Computed values

With LDA, we obtain for ZnMgO2 (R3m) (-2% (0001) biaxial strain) (remark: doubtful) a reciprocal of the direction-averaged inverse hole effective mass of 0.777 mₑ.